Computed values

According to r2SCAN+rVV10, bismuth zinc titanate (I4mm) has a net moment of 0.00 μB per atom.
According to DFT-r2SCAN, CuNb2CS2 (P3m1) has a net moment of 0.00 μB per atom.
According to r2SCAN+U, RbMnPO4 (Pna2_1) has a net moment of 0.00 μB per atom.
According to DFT-HSE06, LiMgAs (F-43m) has a net moment of 0.00 μB per atom.
At the DFT-r2SCAN level, Eu2RhIr (Fm-3m) shows a net moment of 3.25 μB per atom.
At the DFT-PBEsol level, ScCoH6 (F-43m) shows a net moment of 0.00 μB per atom.
According to r2SCAN+rVV10, KTiF3 (Pm-3m) has a net moment of 0.00 μB per atom.
At the DFT-r2SCAN level, K2HgIn2O5 (P-1) shows a net moment of 0.00 μB per atom.
According to DFT-r2SCAN, europous carbonate (P2_1/m) (remark: the magnetic order is undecided) has a net moment of 1.40 μB per atom.
At the r2SCAN+rVV10 level, PdGeS (P2_13) shows a net moment of 0.00 μB per atom.
According to DFT-r2SCAN, Cu3ZnO4 (Pc) has a net moment of 0.12 μB per atom.
At the DFT-r2SCAN level, LuFe3Co2 (P6/mmm) shows a net moment of 1.76 μB per atom.